Computed values

r2SCAN run on ScInS₂ in R3̄m, No. 166, -1.5% (0001) biaxial strain, out-of-plane dimension fixed finished: energy relative to the unstrained cell = 4.475 meV/atom, mean in-plane stress, positive in tension = -2.018 GPa